tin oxide Sn5O6 (space group P21/c), F_O center (site 2 of 3), 1 out of 24 by HSE06 (remark: doubtful: it includes the strain energy of another functional's geometry) → energy of substitution 0.38 eV
pyrite-type PbO2 (space group Pa-3), Ag_Pb center, 1 out of 8 by vdW-DF-cx (remark: doubtful: it includes the strain energy of another functional's geometry) → energy of substitution 3.85 eV
YB6 (space group Pm-3m), Sn substituting for Y, 1 in 8 by r2SCAN → energy of substitution 5.01 eV
intermetallic BaIr2Sn2 (space group Cmme), Rh_Ir center (4-fold site), 1 out of 12 by r2SCAN → energy of substitution -0.50 eV
intermetallic CoAu3Al6 (space group P3m1), Cd_Au center (next to 7 Al), 1 out of 12 by rev-vdW-DF2 (remark: doubtful: it includes the strain energy of another functional's geometry) → energy of substitution 1.99 eV
wolframite-type TaScO4 (space group P2/c), vanadium substituting for Sc, 1 out of 4 by HSE06 → energy of substitution 2.74 eV
SnMoS2Se2 (space group P1), Cl substituting for S (site 1 of 4), 1 in 12 by HSE06 (remark: doubtful: it includes the strain energy of another functional's geometry) → energy of substitution -1.10 eV
Ba2In2O5 (space group Ima2), Ti substituting for In (4-fold site), 1 in 8 by r2SCAN → energy of substitution -4.36 eV
B2 ZnYb, Li_Zn center, 1 out of 16 by PET-OMat-S (machine-learned potential) → energy of substitution 0.88 eV
Ir6InAl (space group P4/mmm), Pd substituting for Ir (next to 4 In and 8 Ir), 1 in 24 by r2SCAN → energy of substitution -0.56 eV
intermetallic Sr2Ag3ZnAl4 (space group C222), Au_Ag center (4-fold site), 1 out of 9 by PBEsol → energy of substitution -0.91 eV
HgCd3S3Se (space group R3m), Al_Hg center, 1 out of 4 by PBEsol → energy of substitution -1.19 eV
magnesium vanadium rhodium boride Mg2VRh5B2 (space group P4/mbm), Fe_V center, 1 out of 4 by r2SCAN → energy of substitution 0.26 eV
indium aluminum antimonide In4AlSb5 (space group I-4), Ti_Al center, 1 out of 4 by r2SCAN (remark: doubtful) → energy of substitution 0.73 eV
intermetallic NiAgCu2In8 (space group C222), Li_Cu center (next to 8 In and 2 Ni), 1 out of 6 by PBEsol → energy of substitution -0.37 eV
chalcopyrite CdGeAs2 (space group I-42d), Ag_Cd center, 1 out of 10 by r2SCAN → energy of substitution 1.13 eV
palladium gold selenide Pd2AuSe3 (space group P-3m1), Sb_Au center, 1 out of 6 by rev-vdW-DF2 (remark: doubtful: it includes the strain energy of another functional's geometry) → energy of substitution -0.93 eV
yttrium zirconium nitride YZr4N4 (space group I4/m), O_N center, 1 out of 16 by MACE-MPA-0 (machine-learned potential) → energy of substitution -1.53 eV
chalcopyrite AlCuS2, Ni_Al center, 1 out of 8 by r2SCAN → energy of substitution 2.47 eV
ZnCd5S5Te (space group P3m1), Hg_Cd center (site 3 of 5), 1 out of 20 by HSE06 (remark: doubtful: it includes the strain energy of another functional's geometry) → energy of substitution 1.08 eV
Ga7AlP3As5 (space group Cm), N substituting for P (site 3 of 3), 1 in 6 by r2SCAN → energy of substitution 0.95 eV
rhombohedral BaBiO3 (space group R-3), Sn substituting for Bi (site 1 of 2), 1 in 6 by r2SCAN → energy of substitution -1.97 eV
intermetallic CaAu10Ag2 (space group P-1), Zn_Ag center, 1 out of 4 by r2SCAN → energy of substitution -0.61 eV
ZrGa2-type Al2Ti, Mo_Al center (site 1 of 3), 1 out of 24 by PBEsol → energy of substitution 0.69 eV